Computed values

| Formula | Case | Method | Remark | ¹⁷O QCC (C_Q) [MHz] |
|---|---|---|---|---|
| amorphous In-Zn oxide (In:Zn = 5:1) | O atom (bonded to 4 In at 2.13 to 2.29 Å), defect-free, quenched sample 2 | HSE06 on r2SCAN geometries | such values missed their lab check; a learned potential made the glass; the sign means little, as η is near 1 | 1.58 |
| amorphous indium gallium zinc oxide with an atomic ratio of In:Ga:Zn = 10:1:1 | O atom (bonded to 3 In and 1 Ga at 1.95 to 2.22 Å), defect-free, quenched sample 3 | LAK on r2SCAN geometries | such values missed their lab check; a learned potential made the glass | -3.01 |